Simulation summary

Calculations on Al<sub>5</sub>Ni<sub>2</sub>Hf [I4/mmm] (-4.5% biaxial strain in the (001) plane) with r2SCAN yield a strain normal to the (001) plane of 3.340 %.